Computed values

With PBEsol, we obtain for LiCuHPS4 [P1] (remark: doubtful: the cell and its end members may not have kept one structure) a mixing energy relative to Cu2HPS4 and Li2HPS4 in the P1 structure of 0.091 meV atom⁻¹.